compound; space group; system; method; result
TlSiS3; P-31m; +1.5% biaxial strain in the (0001) plane, other dimensions held; r2SCAN+D3(BJ); "average nearest-neighbor distance ⟨dNN⟩ 2.264 Å; shortest Si–X distance (X in the first shell) 2.134 Å; longest Si bond length in the first coordination shell 2.297 Å"
ZrNb3C2N2; P3m1; on the lattice of TaNb3C2N2; r²SCAN; "average nearest-neighbor distance ⟨dNN⟩ 2.218 Å; mean distance between the zirconium site and the 6 closest atoms 2.300 Å"
SbTeS2; P1; on the lattice of AsTeS2; rVV10; "average nearest-neighbor distance ⟨dNN⟩ 2.492 Å; mean distance between the antimony site and the 3 closest atoms 2.533 Å"
Sr2GeSe4; P2_1/m; on the lattice of Sr2GeS4; r²SCAN; "average nearest-neighbor distance ⟨dNN⟩ 2.520 Å; mean first-shell distance at the Se site 2.318 Å"
TiZn3; P6_3/mmc; on the lattice of ZrZn3; r²SCAN; "average nearest-neighbor distance ⟨dNN⟩ 2.731 Å; mean distance between the titanium site and the 12 closest atoms 2.844 Å"
wurtzite AlN; P6_3mc; +1.12% shear strain between [0001] and [11-20]; r²SCAN; "average nearest-neighbor distance ⟨dNN⟩ 1.886 Å; shortest N–X distance (X in the first shell) 1.886 Å; longest N bond length in the first coordination shell 1.900 Å"
AgCuCdSiSe4; I-4; on the lattice of AgCuZnSiSe4; r²SCAN; "average nearest-neighbor distance ⟨dNN⟩ 2.365 Å; mean distance between the cadmium site and the 4 closest atoms 2.613 Å"
Rh2CuAl; I4/mmm; on the lattice of Pt2CuAl; r²SCAN; "average nearest-neighbor distance ⟨dNN⟩ 2.637 Å; mean distance between the rhodium site and the 12 closest atoms 2.702 Å"
MoW3O12; Pm; +1.6% biaxial strain in the (001) plane, other dimensions held; HSE; average nearest-neighbor distance ⟨dNN⟩ 1.781 Å
PtTiTe3S; P3m1; on the lattice of PtPdTe3S; rVV10; "average nearest-neighbor distance ⟨dNN⟩ 2.669 Å; mean distance between the titanium site and the 6 closest atoms 2.693 Å"
Al2AsSb; R3m; +3% uniaxial strain along [0001], other dimensions held; r²SCAN; "average nearest-neighbor distance ⟨dNN⟩ 2.551 Å; shortest Sb–X distance (X in the first shell) 2.634 Å; longest Sb bond length in the first coordination shell 2.724 Å"
BaNi2Al2; C2/m; on the lattice of BaNi2Ga2; r²SCAN; "average nearest-neighbor distance ⟨dNN⟩ 2.529 Å; mean distance between the aluminum site and the 4 closest atoms 2.358 Å"
InGaAl2N4; P-42m; +2.4% biaxial strain in the (110) plane, other dimensions held; r²SCAN; "average nearest-neighbor distance ⟨dNN⟩ 1.971 Å; shortest Ga–X distance (X in the first shell) 2.002 Å; longest Ga bond length in the first coordination shell 2.015 Å"
SrGa2Bi; P4/mmm; on the lattice of SrSn2Bi; r²SCAN; "average nearest-neighbor distance ⟨dNN⟩ 3.422 Å; mean distance between the gallium site and the 12 closest atoms 3.486 Å"
Y3As2Bi; P-3m1; +1.6% biaxial strain in the (0001) plane, other dimensions held; r²SCAN; "average nearest-neighbor distance ⟨dNN⟩ 2.990 Å; shortest Bi–X distance (X in the first shell) 3.151 Å; longest Bi bond length in the first coordination shell 3.151 Å"
Ti2TaNbCu8; C2/m; +2% biaxial strain in the (010) plane, other dimensions held; r²SCAN; "average nearest-neighbor distance ⟨dNN⟩ 2.509 Å; shortest Ta–X distance (X in the first shell) 2.542 Å; longest Ta bond length in the first coordination shell 2.802 Å"
gamma-TeO2; -; +4.5% shear strain between [010] and [001]; r²SCAN; "average nearest-neighbor distance ⟨dNN⟩ 1.875 Å; shortest O–X distance (X in the first shell) 1.853 Å; longest O bond length in the first coordination shell 2.087 Å"
MgCdHgMnO4; Cm; on the lattice of MgCdHgZnO4; r²SCAN; "average nearest-neighbor distance ⟨dNN⟩ 2.031 Å; mean distance between the manganese site and the 4 closest atoms 1.979 Å"
AuCuGa2Se4; I-4; on the lattice of AuCuIn2Se4; r²SCAN; "average nearest-neighbor distance ⟨dNN⟩ 2.546 Å; mean distance between the gallium site and the 4 closest atoms 2.529 Å"
Hf2Ti2Ru; R-3m; on the lattice of Ti2Nb2Ru; r²SCAN; "average nearest-neighbor distance ⟨dNN⟩ 2.557 Å; mean distance between the hafnium site and the 14 closest atoms 2.967 Å"
Ta2HfAsP2; Amm2; on the lattice of Ta2NbAsP2; r²SCAN; "average nearest-neighbor distance ⟨dNN⟩ 2.544 Å; mean distance between the hafnium site and the 6 closest atoms 2.602 Å"
Nb3Zn2In; P4/mmm; on the lattice of Hf3Zn2In; r²SCAN; "average nearest-neighbor distance ⟨dNN⟩ 2.901 Å; mean distance between the niobium site and the 12 closest atoms 2.994 Å"
LiInTe2; P-3m1; +1.5% uniaxial strain along [11-20], other dimensions held; HSE; "average nearest-neighbor distance ⟨dNN⟩ 2.985 Å; shortest Li–X distance (X in the first shell) 3.016 Å; longest Li bond length in the first coordination shell 3.041 Å"
SrTaN2; R-3m; on the lattice of CaTaN2; GGA-PBEsol; "average nearest-neighbor distance ⟨dNN⟩ 2.207 Å; mean distance between the strontium site and the 6 closest atoms 2.454 Å"
MgZnTe2; R3m; +1.5% biaxial strain in the (0001) plane, other dimensions held; r²SCAN; "average nearest-neighbor distance ⟨dNN⟩ 2.711 Å; shortest Zn–X distance (X in the first shell) 2.669 Å; longest Zn bond length in the first coordination shell 2.728 Å"
WTi3SSe7; P3m1; on the lattice of WMo3SSe7; r2SCAN+D3(BJ); "average nearest-neighbor distance ⟨dNN⟩ 2.497 Å; mean distance between the titanium site and the 6 closest atoms 2.497 Å"
FeAuF6; R-3; +1.6% biaxial strain in the (10-10) plane, other dimensions held; HSE; "average nearest-neighbor distance ⟨dNN⟩ 1.946 Å; shortest Fe–X distance (X in the first shell) 1.921 Å; longest Fe bond length in the first coordination shell 1.927 Å"
W2GaC; R3m; on the lattice of V2GaC; r²SCAN; "average nearest-neighbor distance ⟨dNN⟩ 2.211 Å; mean distance between the tungsten site and the 3 closest atoms 2.085 Å"
ZrAgAl2; P4/mmm; on the lattice of ZrCuAl2; r²SCAN; "average nearest-neighbor distance ⟨dNN⟩ 2.831 Å; mean distance between the silver site and the 12 closest atoms 2.841 Å"
GaS; R-3m; +0.75% shear strain between [11-20] and [0001]; HSE06+D3; "average nearest-neighbor distance ⟨dNN⟩ 2.329 Å; shortest S–X distance (X in the first shell) 2.329 Å; longest S bond length in the first coordination shell 2.330 Å"
SrSiN2; I-42d; on the lattice of SrGeN2; r²SCAN; "average nearest-neighbor distance ⟨dNN⟩ 2.035 Å; mean distance between the silicon site and the 4 closest atoms 1.794 Å"
Rb2MgZnSTe2; Cm; on the lattice of K2MgZnSTe2; r²SCAN; "average nearest-neighbor distance ⟨dNN⟩ 2.684 Å; mean distance between the rubidium site and the 2 closest atoms 3.213 Å"